DFT results

LiCO<sub>3</sub> [R-3c] was studied in LDA, where its enthalpy of formation equals -1.62 eV/atom. Within r2SCAN+D3(BJ), Ca<sub>4</sub>CdAs [P4/mmm] is found to have an enthalpy of formation of -0.63 eV/atom. CdPb<sub>2</sub>Se<sub>3</sub> [P-3m1] (on the lattice of MgPb2Se3) was studied in HSE06, where its theoretical E<sub>gap</sub> equals 0.77 eV. Within r²SCAN, RbCdClBr<sub>2</sub> [P2<sub>1</sub>/m] (+1.5% biaxial strain in the (001) plane) is found to have an a-axis lattice constant of 8.803 Å, a length of lattice vector b of 4.329 Å, a unit-cell parameter c of 8.865 Å, a theoretical density of 3.940 g/cc, an average nearest-neighbor distance of 2.751 Å and a shortest Br–neighbor distance in the first coordination shell of 2.754 Å.